First-principles data

When the sodium cadmium arsenide NaCdAs (space group F-43m) is calculated with PET-MAD-S 1.6 (machine-learned potential), the longitudinal sound velocity vl (polycrystalline) is 3.976 km s⁻¹, the vt (polycrystal) is 2.290 km s⁻¹ and the Debye temperature ΘD from the average sound velocity is 265.6 K.
We ran MACE-MPA-0 (machine-learned potential) on the cesium potassium ruthenium hydride Cs₂KRuH₆ (space group Fm-3m) and found that its longitudinal sound velocity vl (polycrystalline) is 3.216 km s⁻¹, its vt (polycrystal) is 1.689 km s⁻¹ and its Debye temperature ΘD from the average sound velocity is 218.7 K.
When WNb2Mo3 (space group Amm2) is calculated with PBEsol, the longitudinal sound velocity vl (polycrystalline) is 5.937 km s⁻¹, the vt (polycrystal) is 3.105 km s⁻¹ and the Debye temperature ΘD from the average sound velocity is 410.1 K.
When SnSi₃CGe₃ (space group Pm) is calculated with PBEsol, the longitudinal sound velocity vl (polycrystalline) is 5.585 km s⁻¹, the vt (polycrystal) is 3.151 km s⁻¹ and the Debye temperature ΘD from the average sound velocity is 384.7 K.
When the silver aluminum gallium sulfide Ag₃Al₂GaS₆ (space group P31m) is calculated with PBEsol, the longitudinal sound velocity vl (polycrystalline) is 5.110 km s⁻¹, the vt (polycrystal) is 2.587 km s⁻¹ and the Debye temperature ΘD from the average sound velocity is 329.2 K.
We ran PET-OMat-S (machine-learned potential) on VIrPb (space group F-43m) and found that its longitudinal sound velocity vl (polycrystalline) is 3.658 km s⁻¹, its vt (polycrystal) is 0.798 km s⁻¹ and its Debye temperature ΘD from the average sound velocity is 100.4 K.
When the copper niobium fluoride CuNbF₆ (space group Fm-3m) is calculated with SevenNet-l3i5+D3(BJ) (machine-learned potential), the longitudinal sound velocity vl (polycrystalline) is 4.254 km s⁻¹, the vt (polycrystal) is 1.961 km s⁻¹ and the Debye temperature ΘD from the average sound velocity is 254.7 K.
When Mg₂CuPt₃Zn₆ intermetallic (space group Imm2) is calculated with PBEsol, the longitudinal sound velocity vl (polycrystalline) is 4.349 km s⁻¹, the vt (polycrystal) is 2.198 km s⁻¹ and the Debye temperature ΘD from the average sound velocity is 293.6 K.